When SiH2I2(ads) on (Co,Si)-terminated CoSi(100) with preadsorbed Co (20.5 nm⁻²) (lateral cell area: 1.17 nm²) is calculated with rev-vdW-DF2 (remark: an adsorbed state may be short-lived; it may split as it lands), the shortest bond from adsorbate I to surface Co is 2.57 Å, the longest I-Si bond length within the adsorbate is 2.56 Å and the longest Si-H bond length within the adsorbate is 1.50 Å.